Computed values

[r2SCAN-D4//ωB97X-D3(BJ)] gas-phase dissociation MnMe(CO) → MnMe + CO (remark: not checked against measurements; a structure keeps a stray imaginary mode; a ground state's spin is unsure): bond dissociation energy (BDE) at 0 K = 1.17 eV
[r2SCAN+rVV10] rock salt AlN with Ga on 8.33% of the cation sites, stress-free, one quasi-random Al44Ga4N48 cell (remark: this method missed its lab check): relative energy (wurtzite phase = 0) = 365.3 meV per formula unit
[HSE06-D3(BJ)//r2SCAN+rVV10] amorphous SiO2 with 4.1 OH per nm², Mo(CO)6 adsorbed on a full inhibitor layer of butanoic acid (bound by nPrCOOH + OH* → C4H7O2* + H2O; 3.4 per nm²), less one molecule per cell,, 1.45 nm² cell (remark: not checked against measurements; one patch of a glass that a learned potential made; the slab has a lower form): adsorption energy of the intact molecule, negative when bound = -0.76 eV
[r2SCAN] wurtzite-structure Zn0.67Mg0.33O with 12.5% cation-site occupancy by gallium and 6.25% charge-compensating metal-site vacancies, σ = 0, Zn23Mg16Ga6O48 SQS (one configuration), homogeneous P reversal, wurtzite → h-BN-like → inverted wurtzite (remark: not checked against measurements): ferroelectric switching barrier = 32.0 meV per formula unit, energy of the switched state referenced to the as-built state, dopants staying on the same sites = 17.0 meV per formula unit
[r2SCAN] Ru (No. 194), Mg_Ru: Ω_rel (supercell size: 216 sites) = 2.6 Å3, shortest defect–Ru distance = 2.69 Å, net atomic charge of the Mg defect atom from Bader analysis = 1.60 e
[transition-state theory on r2SCAN+rVV10] clean (100) surface of TiN, reaction MoCl5 → MoCl5* (between the inhibitors) at a full inhibitor layer of 1-hexyne (bound by BuCCH → C6H9* + ½ H2; 5.6 per nm²), in-plane cell area 1.78 nm², pressure of the gas 10 Pa (remark: not checked against measurements; from a constrained structure, not a true saddle; the adsorbed precursor is ionized, so this holds only at about one per cell; the inhibitors move aside, over an unknown barrier; the top may be a constrained point on the way into the layer; with estimated vibrations): log10 of the pre-exponential factor for the reaction from the adsorbed state in s⁻¹ at 400 °C = 12.2, log10(k/s⁻¹) from the adsorbed state at 400 °C = 5.7
[HSE06] β-Si3N4, P_Si–P_Si pair, charge -1, spin 1/2, about C1 symmetry, nucleus: Si with 4 N at 1.72 to 1.74 Å, 2.59 Å from the atom with the most spin (remark: this charge is never the stable one; the isotropic part lacks core polarization): ²⁹Si Fermi contact term = -12.1 MHz, b(²⁹Si) (A∥ = a + 2b) = -2.06 MHz
[r2SCAN] wurtzite AlN with Gd on 16.7% of the cation sites, (0001) film at -1% biaxial strain, one quasi-random Al40Gd8N48 cell, uniform polarization reversal through the layered hexagonal structure (remark: the same calculation in r2SCAN+rVV10 missed its lab check; real films switch at far lower fields): forward-switching intrinsic E_c, from the steepest gradient of the energy–polarization path = 41.1 MV/cm, intrinsic coercive field for backward switching, from the steepest slope of the energy path = 40.3 MV/cm